Simulation summary

Calculations on ZnSiP2 (space group Ama2) with PBE+U (remark: doubtful: it includes the strain energy of another functional's geometry) yield a configurational energy (I-42d ordering taken as zero) of 65.44 meV per atom.